Computed values

formula & space group & system & functional & remark & surface energy γ [J/m^2] \\
\hline
Mn$_{2}$Te$_{3}$ (10$\bar{1}$1) & No. 193 & 8.1 Å film & MACE-MPA-0 (machine-learned potential) & - & 0.31 \\
Al$_{2}$Cu$_{2}$Ni (010) & No. 8 & 3.5 Å film & EAM (force field) & - & 1.47 \\
Sr3RuC4 & C2/m & (010) surface, 9.4 Å film & r²SCAN+SOC & doubtful: it includes the strain energy of another functional's geometry & 1.21 \\
GaAlN2 & Cm & (010) surface, 7.9 Å film & SevenNet-l3i5 (machine-learned potential) & - & 1.91 \\
MgSiPAs (010) & No. 9 & 8.3 Å film & DFT-PBEsol & - & 0.80 \\
cerium disulfide (100) & No. 129 & 4.0 Å film & BEEF-vdW & doubtful: it includes the strain energy of another functional's geometry & 0.14 \\
AgInSe2 & Pna21 & (010) surface, 17.1 Å film & LAK & doubtful: it includes the strain energy of another functional's geometry & 0.37 \\
AuNiPd$_{2}$ (10$\bar{1}$0) & No. 166 & 6.4 Å film & HISS & doubtful: it includes the strain energy of another functional's geometry & 1.49 \\
ZnCo$_{2}$Si (110) & No. 225 & 7.9 Å film & vdW-DF-cx & - & 2.27 \\
TiIrGe & Pnma & (001) surface, 3.7 Å film & mBEEF & doubtful: it includes the strain energy of another functional's geometry & 1.86 \\
MgScPt & Pnma & (001) surface, 16.5 Å film & r²SCAN+SOC & - & 1.34 \\
Cu$_{3}$LaP$_{2}$ (100) & No. 12 & 19.8 Å film & SOGGA & doubtful: it includes the strain energy of another functional's geometry & 1.61 \\
GaNi$_{3}$Mn (010) & No. 15 & 12.9 Å film & DFT-PBEsol & - & 2.57 \\
AlInCu$_{2}$S$_{4}$ (100) & No. 121 & 5.4 Å film & DFT-PBEsol & - & 0.81 \\
Rh3Ga & I4/mmm & (100) surface, 7.7 Å film & DFT-r2SCAN & - & 2.22 \\
ReNbS$_{2}$Te$_{2}$ (110) & No. 44 & 5.1 Å film & DFT-r2SCAN & doubtful: it includes the strain energy of another functional's geometry & 0.50 \\